CaPtP6 (C2/m) by r²SCAN => avg. NN distance at the Ca site (6 neighbors) 3.034 Å
Ca2Hf2ZrO8 (C2/m) by r²SCAN => avg. NN distance at the Ca site (6 neighbors) 2.413 Å